Simulation summary

surface reaction OCCHCO_ads → CHCO_ads + CO_ads over Ru(10-11)
functional: rev-vdW-DF2
remark: this method missed its lab check
reaction barrier measured from the adsorbed reactant: 0.94 eV

the gas-phase reaction Al(CH3CH(CH2)CH3)2Cl → AlH(CH3CH(CH2)CH3)Cl + CH3C(CH2)CH3
functional: PBE0-D3(BJ)
remark: the same calculation in ωB97M-V missed its lab check on main-group barriers; the saddle lies below the separated products
activation enthalpy of an individual reaction step at 298 K: 104.5 kJ/mol
activation entropy ΔS‡ at 298 K, 1 bar, one step: -14 J/(mol K)